Simulation summary

We ran HSEsol on ZnLiPTeSe$_{3}$ in P1 (remark: doubtful: it includes the strain energy of another functional's geometry) and found that its alloy formation enthalpy from the I-4 parent compounds LiZnPTe$_{4}$ and LiZnPSe$_{4}$ is 5.795 meV atom⁻¹.

We ran HSEsol on ZnLiPTe$_{2}$Se$_{2}$ in C2 (remark: doubtful: it includes the strain energy of another functional's geometry) and found that its alloy formation enthalpy from the I-4 parent compounds LiZnPTe$_{4}$ and LiZnPSe$_{4}$ is 4.819 meV atom⁻¹.

When ZnLiPTe$_{3}$Se in P1 is calculated with optB86b-vdW (remark: doubtful: it includes the strain energy of another functional's geometry), the alloy formation enthalpy from the I-4 parent compounds LiZnPTe$_{4}$ and LiZnPSe$_{4}$ is 3.277 meV atom⁻¹.